DFT results

* amorphous In-Ga-Zn oxide (In:Ga:Zn = 3:1:1), O atom (of a hydroxyl; neighbours In at 2.13 Å (which has 6 O), In at 2.18 Å (6 O), In at 2.25 Å (6 O); H at 0.975 Å; 0.98 Å from the defect) at interstitial H (charge +1; as a hydroxyl; nearest metals In at 2.4 Å, In at 2.5 Å, In at 2.6 Å, Ga at 3.1 Å and In at 3.1 Å), 1 eV broadening, energy scale calibrated to ZnO's measured peak: r²SCAN with a full core hole (remark: such values missed their lab check; a learned potential made the glass) oxygen K-edge XAS onset (0.25 Mb cross-section threshold) 534.00 eV, center of gravity of the O K-edge absorption from 528 to 548 eV 539.43 eV, energy of the 1st of 2 peaks in the oxygen K-edge X-ray absorption spectrum 536.1 eV, absorption peak position E_peak at the O K edge (peak 2 of 2) 539.5 eV
* low-density a-InGaZnO₄ model with ρ = 5.24 g·cm⁻³, random O atom, no defects introduced: r²SCAN with a full core hole (remark: such values missed their lab check; a learned potential made the glass) mean E_onset at the O K edge (3 sites bonded to 1 In + 2 Ga, threshold 0.25 Mb, broadening 1 eV, calibrated to expt. ZnO peak) 532.32 eV, O K-edge XAS onset energy averaged over the 8 sites coordinated by 1 In, 1 Ga and 1 Zn (at a cross section of 0.25 Mb, broadened by 1 eV, aligned to the experimental ZnO peak) 531.94 eV, O K-edge XAS centroid (528–548 eV, 1 eV broadening, calibrated to the measured ZnO peak, averaged over 32 sites) 538.52 eV, O K-edge NEXAFS centroid position over 528–548 eV, lowest among 32 sites, after broadening by 1 eV and aligning to the peak measured for ZnO 538.11 eV, maximum over 32 sites of the intensity-weighted mean energy of the O K-edge absorption in the 528–548 eV range, with 1 eV broadening and calibration to the measured ZnO peak 539.19 eV, site-to-site scatter of the normalized first moment of the O K-edge absorption spectrum (1σ, 32 sites) 0.24 eV
* amorphous indium gallium zinc oxide with an atomic ratio of In:Ga:Zn = 5:1:3, O atom (neighbours In at 2.03 Å (which has 6 O), In at 2.08 Å (6 O), Zn at 2.11 Å (5 O), In at 2.27 Å (6 O)), melt-quench model no. 2, without defects, 1 eV smearing, energy calibration from the experimental ZnO peak position: LAK with a full core hole on r²SCAN geometries (remark: such values missed their lab check; a learned potential made the glass) oxygen K-edge XAS onset (0.25 Mb cross-section threshold) 531.50 eV, center of gravity of the O K-edge absorption from 528 to 548 eV 538.50 eV, energy of the 1st of 4 peaks in the oxygen K-edge X-ray absorption spectrum 533.2 eV, absorption peak position E_peak at the O K edge (peak 2 of 4) 535.8 eV, hν at O K-edge XAS peak 3 of 4 539.6 eV, E_peak (O K-edge XAS, peak 4 of 4) 542.4 eV
* amorphous indium gallium zinc oxide with an atomic ratio of In:Ga:Zn = 1:2:1, O atom (neighbours Ga at 1.85 Å (which has 4 O), Ga at 1.97 Å (5 O), In at 2.10 Å (5 O)), melt-quench model no. 2, without defects, 1 eV smearing, energy calibration from the experimental ZnO peak position: LAK with a full core hole on r²SCAN geometries (remark: such values missed their lab check; a learned potential made the glass) oxygen K-edge XAS onset (0.25 Mb cross-section threshold) 532.50 eV, center of gravity of the O K-edge absorption from 528 to 548 eV 538.42 eV, energy of the 1st of 2 peaks in the oxygen K-edge X-ray absorption spectrum 533.8 eV, absorption peak position E_peak at the O K edge (peak 2 of 2) 536.5 eV
* amorphous In-Zn oxide (In:Zn = 1:1), O atom (of those within 4 Å) whose 1s level changes most at an O vacancy (charge 0): LAK with a full core hole on r²SCAN geometries (remark: such values missed their lab check; a learned potential made the glass; some sites may ionize in a larger cell; some sites aren't minima in HSE06; some sites include a lasting rearrangement of the glass) mean of 15 site-resolved O K-edge NEXAFS onsets (threshold of 0.25 Mb, spectra broadened by 1 eV and calibrated to the experimental peak of ZnO) 531.35 eV, O K-edge onset (σ = 0.25 Mb, 1 eV broadening, calibrated to expt. ZnO peak, min. of 15 sites) 530.78 eV, maximum O K-edge absorption onset over 15 sites (cross-section threshold 0.25 Mb, 1 eV broadening, calibrated to the measured ZnO peak) 532.18 eV, 1σ(E_onset) for O K-edge absorption over 15 sites 0.36 eV, mean E_onset at the O K edge (5 sites bonded to 2 In + 2 Zn, threshold 0.25 Mb, broadening 1 eV, calibrated to expt. ZnO peak) 531.28 eV, mean E_onset at the O K edge (5 sites bonded to 1 In + 3 Zn, threshold 0.25 Mb, broadening 1 eV, calibrated to expt. ZnO peak) 531.65 eV
* amorphous indium gallium zinc oxide with an atomic ratio of In:Ga:Zn = 3:1:2, hydroxyl's O at interstitial H (charge +1): LAK with a full core hole on r²SCAN geometries (remark: such values missed their lab check; a learned potential made the glass; some sites include a lasting rearrangement of the glass) mean of 16 site-resolved O K-edge NEXAFS onsets (threshold of 0.25 Mb, spectra broadened by 1 eV and calibrated to the experimental peak of ZnO) 533.48 eV, O K-edge onset (σ = 0.25 Mb, 1 eV broadening, calibrated to expt. ZnO peak, min. of 16 sites) 533.04 eV, maximum O K-edge absorption onset over 16 sites (cross-section threshold 0.25 Mb, 1 eV broadening, calibrated to the measured ZnO peak) 534.17 eV, 1σ(E_onset) for O K-edge absorption over 16 sites 0.34 eV, mean E_onset at the O K edge (6 sites bonded to 2 In + 1 Zn, threshold 0.25 Mb, broadening 1 eV, calibrated to expt. ZnO peak) 533.36 eV, photon energy at which the O K-edge absorption cross-section rises to 0.25 Mb (mean of the 3 sites where the absorber is bonded to 3 In, 1 eV broadening, calibrated on the experimental ZnO peak) 533.32 eV
* amorphous indium gallium zinc oxide with an atomic ratio of In:Ga:Zn = 5:1:6, O atom (of a hydroxyl; neighbours In at 2.16 Å (which has 6 O), Zn at 2.16 Å (5 O), Zn at 2.18 Å (5 O); H at 0.966 Å; 0.97 Å from the defect) at interstitial H (charge +1; as a hydroxyl; nearest metals Zn at 2.6 Å, Zn at 2.6 Å, In at 2.6 Å, Zn at 2.8 Å and Zn at 2.8 Å), 1 eV line broadening, absolute energy scale set by the measured peak of ZnO: r²SCAN with half a core hole (remark: such values missed their lab check; a learned potential made the glass; includes a lasting rearrangement of the glass) oxygen K-edge XAS onset (0.25 Mb cross-section threshold) 533.25 eV, center of gravity of the O K-edge absorption from 528 to 548 eV 540.05 eV, energy of the 1st of 4 peaks in the oxygen K-edge X-ray absorption spectrum 535.2 eV, absorption peak position E_peak at the O K edge (peak 2 of 4) 539.6 eV, hν at O K-edge XAS peak 3 of 4 541.1 eV, E_peak (O K-edge XAS, peak 4 of 4) 547.5 eV
* Ga₂O₃ (amorphous), O atom (neighbours Ga at 1.86 Å (which has 4 O), Ga at 1.90 Å (4 O), Ga at 1.94 Å (5 O)), melt-quench model no. 4, without defects, 1 eV smearing, energy calibration from the experimental ZnO peak position: r²SCAN with half a core hole (remark: such values missed their lab check; a learned potential made the glass) oxygen K-edge XAS onset (0.25 Mb cross-section threshold) 533.45 eV, center of gravity of the O K-edge absorption from 528 to 548 eV 538.89 eV, O K-edge absorption peak energy (single peak) 535.7 eV
* amorphous indium gallium zinc oxide with an atomic ratio of In:Ga:Zn = 2:1:1, O atom (neighbours Ga at 1.89 Å (which has 4 O), In at 2.11 Å (6 O), Zn at 2.14 Å (4 O), In at 2.25 Å (6 O); 3.95 Å from the defect) at an O vacancy (charge +2; the missing O was bonded to 2 In, 1 Ga and 1 Zn; nearest metals Zn at 2.2 Å, Ga at 2.4 Å, In at 2.4 Å, In at 2.6 Å and Zn at 3.5 Å), 1 eV line broadening, absolute energy scale set by the measured peak of ZnO: r²SCAN with half a core hole (remark: such values missed their lab check; a learned potential made the glass) oxygen K-edge XAS onset (0.25 Mb cross-section threshold) 531.92 eV, center of gravity of the O K-edge absorption from 528 to 548 eV 538.65 eV, energy of the 1st of 4 peaks in the oxygen K-edge X-ray absorption spectrum 534.1 eV, absorption peak position E_peak at the O K edge (peak 2 of 4) 535.6 eV, hν at O K-edge XAS peak 3 of 4 537.5 eV, E_peak (O K-edge XAS, peak 4 of 4) 542.2 eV
* amorphous indium gallium zinc oxide with an atomic ratio of In:Ga:Zn = 4:2:3, O atom (neighbours Zn at 1.89 Å (which has 4 O), Zn at 2.02 Å (4 O), In at 2.04 Å (5 O), Zn at 2.14 Å (4 O)), melt-quench model no. 4, without defects, 1 eV smearing, energy calibration from the experimental ZnO peak position: LAK with a full core hole on r²SCAN geometries (remark: such values missed their lab check; a learned potential made the glass) oxygen K-edge XAS onset (0.25 Mb cross-section threshold) 531.66 eV, center of gravity of the O K-edge absorption from 528 to 548 eV 538.71 eV, energy of the 1st of 3 peaks in the oxygen K-edge X-ray absorption spectrum 533.7 eV, absorption peak position E_peak at the O K edge (peak 2 of 3) 535.2 eV, hν at O K-edge XAS peak 3 of 3 543.8 eV
* In₂O₃ (amorphous), O atom (neighbours In at 2.09 Å (which has 5 O), In at 2.09 Å (6 O), In at 2.11 Å (5 O)), melt-quench model no. 1, without defects, 1 eV smearing, energy calibration from the experimental ZnO peak position: r²SCAN with half a core hole (remark: such values missed their lab check; a learned potential made the glass) oxygen K-edge XAS onset (0.25 Mb cross-section threshold) 530.87 eV, center of gravity of the O K-edge absorption from 528 to 548 eV 538.41 eV, energy of the 1st of 3 peaks in the oxygen K-edge X-ray absorption spectrum 533.3 eV, absorption peak position E_peak at the O K edge (peak 2 of 3) 538.0 eV, hν at O K-edge XAS peak 3 of 3 539.8 eV
* amorphous indium gallium zinc oxide with an atomic ratio of In:Ga:Zn = 1:1:2, O atom (neighbours Ga at 1.87 Å (which has 4 O), Zn at 1.99 Å (3 O), Zn at 2.14 Å (4 O), In at 2.17 Å (6 O)), melt-quench model no. 2, without defects, 1 eV smearing, energy calibration from the experimental ZnO peak position: LAK with a full core hole on r²SCAN geometries (remark: such values missed their lab check; a learned potential made the glass) oxygen K-edge XAS onset (0.25 Mb cross-section threshold) 532.45 eV, center of gravity of the O K-edge absorption from 528 to 548 eV 538.26 eV, energy of the 1st of 2 peaks in the oxygen K-edge X-ray absorption spectrum 534.0 eV, absorption peak position E_peak at the O K edge (peak 2 of 2) 536.9 eV
* a-In-Ga-O (cation ratio In:Ga = 3:1), O atom (neighbours Ga at 1.87 Å (which has 5 O), Ga at 1.88 Å (5 O), In at 2.35 Å (6 O)), melt-quench model no. 1, without defects, 1 eV smearing, energy calibration from the experimental ZnO peak position: LAK with a full core hole on r²SCAN geometries (remark: such values missed their lab check; a learned potential made the glass) oxygen K-edge XAS onset (0.25 Mb cross-section threshold) 532.13 eV, center of gravity of the O K-edge absorption from 528 to 548 eV 538.84 eV, energy of the 1st of 4 peaks in the oxygen K-edge X-ray absorption spectrum 534.0 eV, absorption peak position E_peak at the O K edge (peak 2 of 4) 538.0 eV, hν at O K-edge XAS peak 3 of 4 540.4 eV, E_peak (O K-edge XAS, peak 4 of 4) 545.1 eV
* amorphous indium gallium zinc oxide with an atomic ratio of In:Ga:Zn = 1:1:4, O atom (neighbours Ga at 1.88 Å (which has 5 O), Zn at 1.93 Å (4 O), In at 2.06 Å (5 O)), melt-quench model no. 1, without defects, 1 eV smearing, energy calibration from the experimental ZnO peak position: r²SCAN with a full core hole (remark: such values missed their lab check; a learned potential made the glass) oxygen K-edge XAS onset (0.25 Mb cross-section threshold) 531.61 eV, center of gravity of the O K-edge absorption from 528 to 548 eV 538.85 eV, energy of the 1st of 5 peaks in the oxygen K-edge X-ray absorption spectrum 533.5 eV, absorption peak position E_peak at the O K edge (peak 2 of 5) 536.0 eV, hν at O K-edge XAS peak 3 of 5 537.2 eV, E_peak (O K-edge XAS, peak 4 of 5) 539.0 eV
* a-In-Ga-O (cation ratio In:Ga = 1:1), O atom (neighbours Ga at 1.81 Å (which has 4 O), In at 2.06 Å (6 O), In at 2.30 Å (6 O); 2.9 Å from the defect) at an O vacancy (charge 0; the missing O was bonded to 1 In and 2 Ga; nearest metals Ga at 1.6 Å, In at 2.2 Å, Ga at 3.1 Å, Ga at 3.7 Å and In at 3.8 Å), 1 eV line broadening, absolute energy scale set by the measured peak of ZnO: r²SCAN with a full core hole (remark: such values missed their lab check; a learned potential made the glass) oxygen K-edge XAS onset (0.25 Mb cross-section threshold) 531.54 eV, center of gravity of the O K-edge absorption from 528 to 548 eV 538.01 eV, energy of the 1st of 3 peaks in the oxygen K-edge X-ray absorption spectrum 534.0 eV, absorption peak position E_peak at the O K edge (peak 2 of 3) 537.1 eV, hν at O K-edge XAS peak 3 of 3 545.3 eV
* amorphous In-Ga-Zn oxide (In:Ga:Zn = 1:3:2), O atom (neighbours Ga at 1.82 Å (which has 4 O), Ga at 1.83 Å (4 O), Zn at 2.06 Å (4 O); 3.9 Å from the defect) at an O vacancy (charge 0; the missing O was bonded to 1 In, 1 Ga and 1 Zn; nearest metals Zn at 1.7 Å, In at 2.0 Å, Ga at 2.6 Å, Zn at 3.2 Å and Ga at 3.6 Å), 1 eV broadening, energy scale calibrated to ZnO's measured peak: LAK with a full core hole on r²SCAN geometries (remark: such values missed their lab check; a learned potential made the glass) oxygen K-edge XAS onset (0.25 Mb cross-section threshold) 532.58 eV, center of gravity of the O K-edge absorption from 528 to 548 eV 538.62 eV, energy of the 1st of 3 peaks in the oxygen K-edge X-ray absorption spectrum 534.6 eV, absorption peak position E_peak at the O K edge (peak 2 of 3) 536.8 eV, hν at O K-edge XAS peak 3 of 3 540.9 eV
* amorphous indium gallium zinc oxide with an atomic ratio of In:Ga:Zn = 2:1:2, mean spectrum of 8 random O atoms, melt-quench model no. 2, without defects, 1 eV smearing, energy calibration from the experimental ZnO peak position: LAK with a full core hole on r²SCAN geometries (remark: such values missed their lab check; a learned potential made the glass) oxygen K-edge XAS onset (0.25 Mb cross-section threshold) 531.65 eV, center of gravity of the O K-edge absorption from 528 to 548 eV 538.40 eV, energy of the 1st of 2 peaks in the oxygen K-edge X-ray absorption spectrum 533.9 eV, absorption peak position E_peak at the O K edge (peak 2 of 2) 537.0 eV
* amorphous indium gallium zinc oxide with an atomic ratio of In:Ga:Zn = 1:3:6, O atom (neighbours Zn at 1.97 Å (which has 4 O), Zn at 2.08 Å (4 O), In at 2.11 Å (5 O)), melt-quench model no. 3, without defects, 1 eV smearing, energy calibration from the experimental ZnO peak position: r²SCAN with a full core hole (remark: such values missed their lab check; a learned potential made the glass) oxygen K-edge XAS onset (0.25 Mb cross-section threshold) 531.12 eV, center of gravity of the O K-edge absorption from 528 to 548 eV 538.18 eV, energy of the 1st of 4 peaks in the oxygen K-edge X-ray absorption spectrum 532.9 eV, absorption peak position E_peak at the O K edge (peak 2 of 4) 537.9 eV, hν at O K-edge XAS peak 3 of 4 539.8 eV, E_peak (O K-edge XAS, peak 4 of 4) 542.4 eV
* amorphous indium gallium zinc oxide with an atomic ratio of In:Ga:Zn = 4:1:1, O atom (neighbours In at 2.05 Å (which has 5 O), In at 2.08 Å (6 O), In at 2.11 Å (6 O)), melt-quench model no. 3, without defects, 1 eV smearing, energy calibration from the experimental ZnO peak position: LAK with a full core hole on r²SCAN geometries (remark: such values missed their lab check; a learned potential made the glass) oxygen K-edge XAS onset (0.25 Mb cross-section threshold) 531.44 eV, center of gravity of the O K-edge absorption from 528 to 548 eV 538.15 eV, energy of the 1st of 2 peaks in the oxygen K-edge X-ray absorption spectrum 533.2 eV, absorption peak position E_peak at the O K edge (peak 2 of 2) 536.8 eV